Q: What does r2SCAN ΔSCF on r2SCAN+rVV10 geometries give for a C atom (in C5H2F5O2; bonded to 2 C and O; one of 2 alike) of reacted hexafluoroacetylacetone (enol) (split into C5H2F5O2 (on Ti) and F (on Ti)) on bare TiN(100) (coverage 0.86 per nm²) (remark: not checked against measurements; other products may be lower)?
A: The core-level C 1s binding-energy shift (relative to C bonded to O and 2 C in gaseous Hhfac, a mean over 2 such atoms, after adding the adsorbate-free surface's work function) is -4.60 eV, the initial-state part of the C 1s shift (relative to C bonded to O and 2 C in gaseous Hhfac, a mean over 2 such atoms, after adding the adsorbate-free surface's work function) is -2.49 eV and the final-state (screening) part of the C 1s shift (relative to C bonded to O and 2 C in gaseous Hhfac, a mean over 2 such atoms, after adding the adsorbate-free surface's work function) is -2.11 eV.

Q: What does r2SCAN ΔSCF on r2SCAN+rVV10 geometries give for a C atom (in C10H14CuO4; bonded to O and 2 C; one of 4 alike) of the adsorbed product of the step Cu(acac)2 → Cu(acac)* + acac* on clean Cu(111) surface (coverage 1.14 per nm²) (remark: not checked against measurements; the product may have lower forms)?
A: The EB(C 1s) + Φ(adsorbate-free surface) − EB(C 1s of C bonded to 4 H in gas-phase CH4) is -0.09 eV, the C 1s binding-energy shift excluding final-state relaxation, with the pre-adsorption surface work function added (reference: C bonded to 4 H in gas-phase CH4) is 4.10 eV and the final-state (FS) term of the C 1s CLS (ref. C bound to 4 H in CH4 gas, adsorbate-free surface WF added) is -4.19 eV.

Q: What does HSE06 ΔSCF on r2SCAN+rVV10 geometries give for a C atom (bonded to N and 2 C; one of 2 alike) of intact adsorbed benzotriazole on fluorinated monoclinic HfO2(-111), with 18.3 F per nm² (coverage 0.76 per nm²) (remark: not checked against measurements; the surface is metastable, as it has a lower form; a bond of the surface opens)?
A: The core-level C 1s binding-energy shift (relative to C bonded to N and 2 C in gaseous benzotriazole, a mean over 2 such atoms) is 1.29 eV.

Q: What does r2SCAN ΔSCF on r2SCAN+rVV10 geometries give for a C atom (in C12H33HfN4; bonded to 3 H and N; 2.3 Å above the adsorbate-free surface's top heavy atom; one of 2 alike) of reacted Hf(NEtMe)4 (turned into C12H33HfN4 (with H from the slab, on O)) on SiO2(0001) (α-quartz, 9.7 geminal silanols/nm²) (coverage 0.70 per nm²) (remark: not checked against measurements; other products may be lower)?
A: The core-level shift of C 1s, referenced to C bonded to 3 H and N in isolated Hf(NEtMe)4, mean of 4 such atoms is 0.03 eV, the initial-state part of the C 1s shift relative to C bonded to 3 H and N in gaseous Hf(NEtMe)4, a mean over 4 such atoms is 0.79 eV and the final-state part of the C 1s binding-energy shift vs. the mean of 4 C atoms bonded to 3 H and N in gas-phase Hf(NEtMe)4 is -0.76 eV.

Q: What does PBEsol ΔSCF on r2SCAN geometries give for a S–H defect pair (S_C–H_i) in 4H-SiC (4H polytype, charge +1, on the C site with 4 Si at 1.89 Å, atom: C with 4 Si at 1.85 to 1.90 Å, 3.1 Å from the defect) (remark: such values missed their lab check)?
A: The C 1s core-level shift relative to the same site in the perfect crystal is 0.55 eV and the C 1s core-level binding energy shift relative to the average over C sites in the perfect crystal is 0.52 eV.

Task: estimate the HSE06 ΔSCF on r2SCAN+rVV10 geometries result for a C atom (bonded to 3 H and N; the higher in binding energy of 2 such) of intact adsorbed 1,3-dimethylimidazol-2-ylidene on hydroxylated m-ZrO2(-111) slab with 4.5 bridge-bonded OH per nm² of surface (coverage 0.75 per nm²) (remark: not checked against measurements; a bond of the surface opens).
Answer: core-level C 1s binding-energy shift (relative to C bonded to 3 H and N in gaseous IMe) -0.30 eV

Q: What does PBEsol ΔSCF on r2SCAN+rVV10 geometries give for a C atom (bonded to 3 H and N; C-N 1.49 Å; one of 2 alike) of intact adsorbed Hf(NMe2)4 on Si0.5Ge0.5(100)-(2×1), with one Cl on each dimer atom (coverage 0.82 per nm²) (remark: not checked against measurements; one random arrangement of the alloy; at best metastable, as a reacted form is lower)?
A: The C 1s binding-energy shift relative to gas-phase Hf(NMe2)4 (C bonded to 3 H and N), averaged over 8 atoms of this kind is 0.04 eV.

Q: What does PBEsol ΔSCF on r2SCAN+rVV10 geometries give for a C atom (in C5MoO5; bonded to O and Mo; one of 3 alike) of the adsorbed product of the step Mo(CO)6 → Mo(CO)5* + CO* on clean Co(0001) surface (coverage 1.19 per nm²) (remark: not checked against measurements; the product may have lower forms)?
A: The C 1s core-level shift (work function of the adsorbate-free surface added) with respect to C bound to O and Mo in gaseous molybdenum hexacarbonyl is -2.47 eV.

Q: What does r2SCAN ΔSCF on r2SCAN+rVV10 geometries give for a C atom (in C2H3O2; bonded to 3 H and C) of reacted acetic acid (split into C2H3O2 (on La) and H (on O)) on (0001)-oriented hexagonal La2O3 with a hydroxylated surface carrying 10.0 OH sites per nm² (coverage 0.83 per nm²) (remark: not checked against measurements; one of several forms of this termination; the surface is metastable, as it has a lower form; other products may be lower; a little less sure, as it converged slowly)?
A: The C 1s binding energy minus that of C bonded to 3 H and C in gaseous AcOH is -2.16 eV and the C 1s final-state shift vs. C with 3 H and one C as nearest neighbors in AcOH vapor is -1.24 eV.

Q: What does HSE06 ΔSCF on r2SCAN+rVV10 geometries give for a C atom (in C2H6N; bonded to 3 H and N; C-N 1.44 Å) of the adsorbed product of the step Hf(NMe2)4 → Hf(NMe2)3* + NMe2* on pristine AlN (10-10) facet (coverage 1.08 per nm²) (remark: not checked against measurements; the product may have lower forms)?
A: The C 1s binding-energy shift relative to gas-phase Hf(NMe2)4 (C bonded to 3 H and N), averaged over 8 atoms of this kind is -0.49 eV.

Q: What does RPBE ΔSCF on r2SCAN+rVV10 geometries give for a C atom (bonded to H, 2 C and Ru, and to Mo of the surface; C-C 1.44 to 1.49 Å, C-Ru 2.18 Å, C-surface Mo 2.46 Å) of intact adsorbed (benzene)(1,3-cyclohexadiene)ruthenium on clean Mo(110) surface (coverage 0.89 per nm²) (remark: not checked against measurements; partly dissociated, with a bond stretched by over 18%)?
A: The core-level C 1s binding-energy shift (relative to C bonded to H, 2 C and Ru in gaseous Ru(C6H6)(chd), 1.42, 1.43 and 2.13 Å from its heavy neighbours, after adding the adsorbate-free surface's work function) is -0.57 eV.

Q: What does r2SCAN ΔSCF on r2SCAN+rVV10 geometries give for a C atom (in C5H3F6O2; bonded to 2 C and O) of reacted hexafluoroacetylacetone (enol) (turned into C5H3F6O2 (with H from the slab, on Si)) on fully H-covered Si(110) (one terminal H per top Si) (coverage 0.80 per nm²) (remark: not checked against measurements; other products may be lower; less sure, as electrons probably drifted into a level that the hole pulls down)?
A: The relative C 1s binding energy (zero at C bonded to O and 2 C in Hhfac vapour, 1.31, 1.36 and 1.52 Å from the neighbouring heavy atoms) is -2.52 eV and the final-state (screening) part of the C 1s shift (relative to C bonded to O and 2 C in gaseous Hhfac, 1.31, 1.36 and 1.52 Å from its heavy neighbours) is -1.25 eV.

Q: What does HSE06 ΔSCF give for a C atom (bonded to 1 C at 1.56 Å and 3 Si at 1.90 to 1.95 Å; bonded to the added C; 1.1 Å into the 4H-SiC from the interface) at interstitial C (charge -1; spin moment 1 μB; 0.9 Å into the 4H-SiC from the interface) in a stack of SiO2/4H-SiC(1-100) interface (remark: atoms' shifts narrowly missed their lab check; one small model of the interface; the mean of any spin-split line; includes a wider rearrangement of the stack; atoms move off their sites)?
A: The C 1s binding energy minus its average over interior sites of the 4H-SiC without the defect is 0.29 eV.

Q: What does r2SCAN ΔSCF on r2SCAN+rVV10 geometries give for a C atom (bonded to O, and to Ti of the surface) of intact adsorbed CO on clean (101) face of TiO2 in the anatase structure (coverage 0.86 per nm²) (remark: not checked against measurements; less sure, as electrons probably drifted into a level that the hole pulls down)?
A: The C 1s binding energy shift relative to C bonded to O in gas-phase CO is -2.04 eV and the final-state term of ΔBE(C 1s) vs. gas-phase CO (reference C bonded to O) is -3.26 eV.

Task: estimate the PBEsol ΔSCF on r2SCAN+rVV10 geometries result for a C atom (in C9H17N2Zr; bonded to 3 H and N; one of 4 alike) of reacted ZrCp(NMe2)3 (split into C9H17N2Zr (on O and Zn) and C2H6N (on Ga)) on pristine surface of amorphous InGaZnO4 (coverage 0.86 per nm²) (remark: not checked against measurements; one small patch, and a learned potential made the glass; other products may be lower).
Answer: XPS chemical shift of C 1s relative to carbon bonded to 3 H and N in gaseous cyclopentadienyl tris(dimethylamino)zirconium 0.65 eV

Task: estimate the r2SCAN ΔSCF on r2SCAN+rVV10 geometries result for a C atom (bonded to 3 H and Si; one of 3 alike) of intact adsorbed SiMe3Cl on bare Pt(111) (coverage 0.94 per nm²) (remark: not checked against measurements; at best metastable, as a reacted form is lower).
Answer: BE(C 1s) + Φ(adsorbate-free surface) − BE(C 1s, C bonded to 3 H and Si in SiMe3Cl gas) -0.83 eV, initial-state part of the C 1s shift (relative to C bonded to 3 H and Si in gaseous SiMe3Cl, after adding the adsorbate-free surface's work function) 1.09 eV and final-state (screening) part of the C 1s shift (relative to C bonded to 3 H and Si in gaseous SiMe3Cl, after adding the adsorbate-free surface's work function) -1.92 eV

Q: What does PBEsol ΔSCF on r2SCAN+rVV10 geometries give for a C atom (bonded to 2 H, C and S) of intact adsorbed EtSH on pristine Cu2O (111) facet (coverage 0.81 per nm²) (remark: not checked against measurements; another termination may be more stable; the surface is metastable, as it has a lower form; less sure, as electrons probably drifted into a level that the hole pulls down)?
A: The C 1s CLS relative to C bonded to 2 H, C and S in gas-phase ethanethiol is -0.73 eV.

Task: estimate the r2SCAN ΔSCF on r2SCAN+rVV10 geometries result for a C atom (in C6H18HfN3; bonded to 3 H and N; one of 6 alike) of the adsorbed product of the step Hf(NMe2)4 → Hf(NMe2)3* + NMe2* on p(2×2) asymmetric-dimer reconstruction of clean Ge(100) (coverage 0.78 per nm²) (remark: not checked against measurements; the product may have lower forms).
Answer: C 1s binding-energy shift relative to gas-phase Hf(NMe2)4 (C bonded to 3 H and N), averaged over 8 atoms of this kind -0.29 eV, initial-state contribution to the C 1s core-level binding-energy shift relative to C bonded to 3 H and N in gaseous Hf(NMe2)4, averaged over 8 such atoms 1.51 eV and final-state part of the C 1s binding-energy shift vs. the mean of 8 C atoms bonded to 3 H and N in gas-phase Hf(NMe2)4 -1.80 eV

Q: What does HSE06 ΔSCF on r2SCAN+rVV10 geometries give for a C atom (bonded to 3 H and O; one of 4 alike) of intact adsorbed Hf(OMe)4 on a-Si2N2O with 1.7 NH2/nm², 3.4 OH/nm² and 3.4 NH/nm² (coverage 0.85 per nm²) (remark: not checked against measurements; one small patch, and a learned potential made the glass; the surface is metastable, as it has a lower form)?
A: The C 1s binding energy shift relative to C bonded to 3 H and O in gas-phase Hf(OMe)4 is -0.78 eV.

Task: estimate the r2SCAN ΔSCF on r2SCAN+rVV10 geometries result for a C atom (in C2H5O; bonded to 2 H, O and C) of reacted EtOH (split into C2H5O (on Y) and H (on O)) on pristine bixbyite-type Y2O3(111) (coverage 0.52 per nm²) (remark: not checked against measurements; other products may be lower).
Answer: core-level C 1s binding-energy shift relative to C bonded to 2 H, O and C in gaseous EtOH -1.07 eV, initial-state part of the C 1s shift (relative to C bonded to 2 H, O and C in gaseous EtOH) 0.32 eV and final-state (screening) part of the C 1s shift (relative to C bonded to 2 H, O and C in gaseous EtOH) -1.39 eV

Task: estimate the CCSD(T) with a fixed core hole on r2SCAN+rVV10 geometries result for a C atom (bonded to 3 H and N; one of 3 alike) of gaseous trihydrido(trimethylamine)aluminium (AlH3(NMe3)) (isolated molecule) (remark: its lab check passed, but lacked some of these elements).
Answer: C 1s XPS peak shift in binding energy, referenced to C with 4 bonded H neighbours in CH4 vapour 1.40 eV

Task: estimate the RPBE ΔSCF on r2SCAN+rVV10 geometries result for a C atom (in a molecule with no bond to the surface; bonded to 3 H and In; one of 3 alike) of intact adsorbed InMe3 on ruthenium (0001) bearing a complete H adlayer in the fcc positions (coverage 0.99 per nm²) (remark: not checked against measurements).
Answer: ΔBE(C 1s) vs. C bonded to 3 H and In in InMe3(g) (adsorbate-free surface work function added) -1.75 eV

Q: What does HSE06 ΔSCF on r2SCAN+rVV10 geometries give for a C atom (in C4H10Ga; bonded to 3 H and C; one of 2 alike) of reacted GaEt3 (split into C4H10Ga (on As) and C2H5 (on Ga)) on pristine GaAs (110) facet (coverage 0.74 per nm²) (remark: not checked against measurements; other products may be lower)?
A: The shift in carbon 1s binding energy from that of carbon bonded to 3 H and one C in gaseous triethylgallium (TEG) is -0.88 eV.

Task: estimate the r2SCAN ΔSCF on r2SCAN+rVV10 geometries result for a C atom (in C4H10AlO; bonded to 3 H and C; one of 2 alike) of the adsorbed product of the step AlMe2(OiPr) → AlMe(OiPr)* + Me* on bare wurtzite ZnO(10-10) (coverage 0.75 per nm²) (remark: not checked against measurements; the product may have lower forms).
Answer: ΔEB(C 1s) vs. C bonded to 3 H and C in AlMe2(OiPr)(g) -0.53 eV, initial-state part of the C 1s shift (relative to C bonded to 3 H and C in gaseous AlMe2(OiPr)) 0.57 eV and C 1s final-state (relaxation) shift relative to C bonded to 3 H and C in gas-phase DMAI -1.10 eV

Q: What does r2SCAN ΔSCF on r2SCAN+rVV10 geometries give for a C atom (bonded to H, 2 C and Hf; one of 5 alike) of intact adsorbed HfCp(NMe2)3 on bare Pd(111) (coverage 0.95 per nm²) (remark: not checked against measurements; the hole is probably overscreened in this small cell; a charge-transfer final state, so the main line may lie higher)?
A: The core-level C 1s binding-energy shift (relative to C bonded to H, 2 C and Hf in gaseous HfCp(NMe2)3, after adding the adsorbate-free surface's work function) is 0.47 eV and the final-state (screening) part of the C 1s shift (relative to C bonded to H, 2 C and Hf in gaseous HfCp(NMe2)3, after adding the adsorbate-free surface's work function) is -1.61 eV.

Task: estimate the HSE06 ΔSCF on r2SCAN+rVV10 geometries result for a C atom (bonded to 3 H and Ga; one of 2 alike) of intact adsorbed GaMe3 on bare amorphous Al2O3 (coverage 0.90 per nm²) (remark: not checked against measurements; one small patch, and a learned potential made the glass; partly dissociated, with a bond stretched by over 18%; at best metastable, as a reacted form is lower).
Answer: C 1s core-level shift relative to C bonded to 3 H and Ga in gas-phase GaMe3 0.12 eV

Q: What does PBEsol ΔSCF on r2SCAN+rVV10 geometries give for a C atom (in CH3; bonded to 3 H, and to In of the surface) of the adsorbed product of the step AlMe3 → AlMe2* + Me* on pristine InAs (110) facet (coverage 0.64 per nm²) (remark: not checked against measurements; the product may have lower forms)?
A: The C 1s CLS (reference: C bonded to 3 H and Al in TMAl gas) is -1.73 eV.

Task: estimate the PBEsol ΔSCF on r2SCAN+rVV10 geometries result for a C atom (bonded to 3 H and Si; one of 3 alike) of intact adsorbed SiMe3Cl on adsorbate-free β-Ga2O3(010) (coverage 0.73 per nm²) (remark: not checked against measurements; the surface is metastable, as it has a lower form; at best metastable, as a reacted form is lower).
Answer: ΔEB(C 1s) relative to C bound to one Si and 3 H in gaseous (CH3)3SiCl 0.64 eV

Q: What does HSE06 ΔSCF on r2SCAN geometries give for a substitutional Be atom in cubic diamond (C) (charge -2, atom: C with 3 C at 1.51 Å and 1 Be at 1.64 Å, 1.6 Å from the defect) (remark: such values missed their lab check; one k-point can split like atoms by about 0.3 eV)?
A: The ΔBE(C 1s) vs. defect-free bulk is -4.31 eV.

Q: What does PBEsol ΔSCF on r2SCAN+rVV10 geometries give for a C atom (bonded to 3 H and Al; one of 2 alike) of intact adsorbed AlMe3 on pristine GaN (10-10) facet (coverage 1.01 per nm²) (remark: not checked against measurements; partly dissociated, with a bond stretched by over 18%; at best metastable, as a reacted form is lower)?
A: The C 1s CLS (reference: C bonded to 3 H and Al in TMAl gas) is -1.08 eV.

Q: What does PBEsol ΔSCF on r2SCAN+rVV10 geometries give for a C atom (in C2H5Zn; bonded to 2 H, C and Zn) of the adsorbed product of the step O-H* + ZnEt2 → O-ZnEt* + C2H6 on OH/NH-terminated β-Si3N4(0001) with 6.0 OH nm⁻² and 6.0 NH nm⁻² (coverage 0.67 per nm²) (remark: not checked against measurements; the surface is metastable, as it has a lower form; the product may have lower forms)?
A: The C 1s CLS relative to C bonded to 2 H, C and Zn in gas-phase DEZ is 0.18 eV.

Task: estimate the PBEsol ΔSCF on r2SCAN+rVV10 geometries result for a C atom (bonded to H and 2 C, and to W of the surface) of intact adsorbed ZrCp(NMe2)3 on clean W(110) surface (coverage 0.88 per nm²) (remark: not checked against measurements; partly dissociated, with a bond stretched by over 18%).
Answer: core-level C 1s binding-energy shift (relative to C bonded to H, 2 C and Zr in gaseous ZrCp(NMe2)3, after adding the adsorbate-free surface's work function) -0.95 eV